| formula | symmetry | case | functional | remark | result |
|---|---|---|---|---|---|
| YbPtGa(210) | #62 | - | RPBE | - | dissociation barrier of adsorbed CO (RPBE) 2.20 eV; RPBE energy barrier for dissociative chemisorption of CO(g) 1.33 eV; RPBE dissociative adsorption energy of CO (adjacent fragments) 0.19 eV; RPBE transition-state energy for CO dissociation 1.33 eV; RPBE molecular adsorption energy of CO -0.88 eV |
| La3Ti2N6 | I4/mmm | - | r2SCAN | - | net spin moment 0.0 μ_B/atom |
| CsPbZrF7 | #36 | - | r2SCAN | - | calculated band gap E_g 5.6 eV |
| Pt2SnBi | P-6m2 | - | PBEsol | - | formation enthalpy -0.4 eV atom⁻¹ |
| B2SeS | P3m1 | - | rev-vdW-DF2 | - | exfoliation energy normalised by in-plane area 17.7 meV/Å² |
| LiMgI3(0001) | #162 | - | band alignment in G0W0 (on r²SCAN's bands) | - | G₀W₀ ionisation potential (IP) 6.98 eV; electron affinity χ of the lowest-energy surface from G_0W_0 1.52 eV |
| ZrO2: monoclinic ZrO2 with 1 N and 3 H added, and 2 O removed, in charge state +2, structure cf0095 | - | - | r2SCAN | - | ΔE vs. initial structure -0.63 eV |
| Cu6Ga4S9 | #1 | - | LDA | - | average volume per atom 17 Å3/atom |
| MoSe2 with P impurities at 10^17.5 cm⁻³, grown at 1025 °C under conditions corresponding to 0.7 on a scale from anion-poor (0) to anion-rich (1) | - | - | Our DFT code (r²SCAN) | - | log₁₀ of the free-hole density n_h in cm⁻³ 16.73; acceptor transition level relative to the VBM 0.181 eV; solid solubility as log10(atoms/cm³) 19.69; dopant supersaturation -0.626 eV |
| NaLi3SiO4 | I41/a | interstitial O | r2SCAN | - | binding energy (BE) of one additional O atom -1.23 eV; relaxation volume Ω_rel of an interstitial oxygen atom 9.2 Å³; total magnetic moment of the cell with one extra O atom relative to the pristine cell 0.00 μB |
| BaCuAs | #194 | - | r²SCAN+rVV10 | - | average volume per atom 25 Å3/atom |
| ZrIrGe | #62 | oxygen interstitial (O_i) | r2SCAN | - | binding energy (BE) of one additional O atom 1.72 eV; relaxation volume Ω_rel of an interstitial oxygen atom 7.1 Å³; total magnetic moment of the cell with one extra O atom relative to the pristine cell 0.00 μB |
| CsThRe4P4 | #123 | - | PBE | - | formation enthalpy -0.5 eV atom⁻¹ |
| Si: silicon with 1 C and 4 O added, structure 916df4 | - | - | Our DFT code (PBEsol) | - | ΔE vs. initial structure -0.61 eV |
| Li2RaBaH6 | #194 | - | r2SCAN | - | average volume per atom 13 Å3/atom |
| TlGeSbTe3 | P3m1 | - | r²SCAN+rVV10 | - | formation enthalpy -0.2 eV atom⁻¹ |
| CsCaZrF7 | Cmcm | - | HSE06 | - | calculated band gap E_g 8.4 eV |
| nickel disilicide (NiSi2) | #58 | - | r2SCAN | - | bulk modulus 148 GPa |
| Ga-doped Si (10^18.7 cm⁻³) grown at 1200 °C | - | - | VASP (PBEsol) | in holes, at the solubility limit | doping limit in cm⁻³ (log10) 20.35 |
| CuBeBr3 | P42/mnm | Se on Br's site | r²SCAN+rVV10, against HSE06's band edges | - | acceptor level position above E_v 1.67 eV; energy separation between the deepest defect level and the nearest band edge 1.67 eV |
| TiN: the TiN(001) surface with 1 Hf, 1 N and 2 H added, structure 70ef73 | - | - | Our DFT code (PBEsol) | - | ΔE vs. initial structure 0.21 eV |
| ZrCuAl3 | #123 | - | r2SCAN | - | net spin moment 0.0 μ_B/atom |
| ScRh3B | Pm-3m | - | r2SCAN | - | ρ_calc 8.84 g cm⁻³; formation energy with respect to competing phases -30 meV/atom; cohesive energy E_c 6.11 eV atom⁻¹; density of states at the Fermi energy 0.68 per eV per atom |
| TiNb3S6 | #182 | - | LDA | - | net spin moment 0.1 μ_B/atom |
| Ga2Te2Se | #44 | - | HSE06+D3 | - | net spin moment 0.0 μ_B/atom |
| CuI with Li impurities at 10^15 cm⁻³, grown at 280 °C under conditions corresponding to 1 on a scale from anion-poor (0) to anion-rich (1) | - | - | HSE (33% exact exchange) defect energies with mass action | an upper limit | log10 of the number of compensating elementary charges per cm³ 12 |
| Ir2TlP2(001) | #139 | differently terminated | r²SCAN+rVV10 | - | specific surface energy 0.5 J/m^2 |
| Ta2NbCl7 | #139 | - | r²SCAN+rVV10 | - | formation enthalpy -1.5 eV atom⁻¹ |
| LuOs3B2(10-10) | #191 | - | PET-MAD | - | MLIP transition-state energy for N2 dissociation on MLIP-relaxed structures -0.75 eV; adsorption energy of intact N2 from a machine-learned potential, with geometries optimized by the same potential -1.63 eV; E_ads(dissociated N2, adjacent fragments, MLIP//MLIP) -2.28 eV |
| HO–Si(NH)–NH–Si–NH2 dimers at −1% strain | - | - | VASP (PBE, half hole) | - | O 1s core-level shift 0.63 eV; Si 2p core-level shift of the right atom 1.30 eV |
| rubidium germanium bromide (RbGeBr3) | #9 | - | HSE06 | - | calculated smallest valence-to-conduction band separation at the same k-point 2.01 eV |
| Pt/Pd/Ru(0001), 110 °C | - | - | VASP (RPBE) | - | d-band centre position E_d -2.08 eV; lowest swap energy with the first subsurface layer -0.05 eV; metal–adsorbate stretching frequency of CO adsorbed atop 479 cm-1; thermal desorption temperature 364 K; Θ_CO 0.25 ML |